{"compound": "CsPt4Al4", "space_group": "I422, No. 97", "method": "DFT-r2SCAN", "density ρ [g/cc]": 9.44, "formation energy with respect to competing phases [meV/atom]": 246, "cohesive energy (E_coh) [eV per atom]": 4.94, "D(EF) [per eV per atom]": 0.44}
{"compound": "B4AsP3", "space_group": "P3m1, No. 156", "system": "H interstitial defect", "method": "the study of a defect (r²SCAN+rVV10, against HSE06's band edges)", "mid-gap defect formation energy in the most favourable chemical-potential limit [eV]": 2.93}
{"compound": "TlIn2GaO5", "space_group": "P63/mmc, No. 194", "method": "DFT-r2SCAN", "shear modulus G [GPa]": 53, "Young's modulus (Y) [GPa]": 142}
{"compound": "KTaW8Se6S12", "space_group": "P63/mmc, No. 194", "method": "a learned potential, on slabs that it relaxed and DFT didn't", "⟨γ⟩_Wulff (MLIP-relaxed slabs, not DFT-relaxed) [J m-2]": 0.35, "fractional contribution of the dominant facet family to the Wulff surface area, using MLFF-relaxed rather than DFT-relaxed slabs [%]": 78, "Wulff shape flatness (MLIP-relaxed slabs, no DFT relaxation)": 7.86, "equilibrium crystal shape (ECS) elongation from MLFF-relaxed slabs without DFT relaxation": 1, "Wulff shape sphericity (MLIP-relaxed slabs, no DFT relaxation)": 0.51}
{"compound": "MgB7 (magnesium heptaboride)", "space_group": "Imma, No. 74", "method": "DFT-HSE06", "theoretical minimum direct energy gap [eV]": 2.48}
{"compound": "Zr2PbN", "space_group": "P63/mmc, No. 194", "method": "DFT-r2SCAN", "shear modulus G [GPa]": 62, "Young's modulus (Y) [GPa]": 162}
{"compound": "MgNiGa2", "space_group": "Cmcm, No. 63", "method": "r²SCAN+rVV10", "net magnetic moment μ [μB per atom]": 0.00}
{"compound": "As2S3", "space_group": "Ia-3", "method": "r²SCAN+rVV10", "density ρ [g/cc]": 3.37, "formation energy with respect to competing phases [meV/atom]": 93, "cohesive energy (E_coh) [eV per atom]": 3.15, "lab value": "As2S3 (phase not stated): density = 3.43 g/cm³ (300 K), cohesive energy = 3.32 eV per atom (heats of formation)"}
{"compound": "Li8Th3ZrTe12", "space_group": "C2", "method": "DFT-r2SCAN", "net magnetic moment μ [μB per atom]": 0.00}
{"compound": "CoZn3", "space_group": "I4/mmm, No. 139", "method": "r²SCAN+rVV10", "formation enthalpy [eV per atom]": -0.03}
{"compound": "ZrTa2C3", "space_group": "Immm, No. 71", "method": "DFT-r2SCAN", "mean atomic volume [Å^3/atom]": 11.7}
{"compound": "AlSi2S", "space_group": "P-3m1, No. 164", "method": "DFT-HSE06", "theoretical minimum direct energy gap [eV]": 1.53, "density ρ [g/cc]": 2.13, "formation energy with respect to competing phases [meV/atom]": 23}
{"compound": "Sr2Ru3O12", "space_group": "C2/c, No. 15", "method": "DFT-r2SCAN", "formation enthalpy [eV per atom]": -1.46}
{"compound": "Y5ZnSb3", "space_group": "P63/mcm, No. 193", "method": "r²SCAN+rVV10", "shear modulus G [GPa]": 42, "Young's modulus (Y) [GPa]": 105}
{"compound": "Cu2SiSe3", "space_group": "Imm2, No. 44", "method": "the study of doping limits (r²SCAN, against HSE06's band edges)", "VBM-referenced Fermi energy at the hole-doping limit [eV]": -0.78, "CBM energy minus n-type Fermi-level pinning energy [eV]": 0.00}
{"compound": "Na7Bi2Nb5O21", "space_group": "R-3, No. 148", "method": "DFT-r2SCAN", "formation enthalpy [eV per atom]": -2.31}